| Formula | Case | Theory | Remark | Band composition (share of the assigned motion) [%] |
|---|---|---|---|---|
| α-cristobalite SiO₂(101) surface with 4.9 single silanol groups per nm² | band of the bend of OH bonded to Si (mixed with the Si-O stretch of OH bonded to Si; motion of the slab's own bonds; the higher in wavenumber of 2 such; one mode per cell) at the reacting site after the step O-HfCl3* + iPrOH → O-HfCl2(OiPr)* + HCl (earlier: HfCl4 binds at O-H and loses Cl as HCl), 1.6 nm² surface cell | r²SCAN+rVV10 | the product may have lower forms | 51 |